Calculated properties

Formula	System	Theory	Remark	Orders of magnitude by which uptake on Cu(111) is faster than on HfO2 at 250 °C
bare Cu(111) as against amorphous HfO2 with 6.7 × 10¹⁴ OH/cm²	initial uptake of MoO2Cl2 after the inhibitor butylphosphonic acid (100 Pa; a full layer wherever it stays), precursor at 10 Pa	transition-state theory on optB88-vdW//r2SCAN+rVV10 (no better than guessing on published processes)	r2SCAN+rVV10 missed its lab check on sticking probabilities; first steps on ideal surfaces, not a film's selectivity; one patch of a glass that a learned potential made; this approach missed its lab check on selectivity; uptake on Cu(111) is rough; uptake on HfO2 is rough	-11.1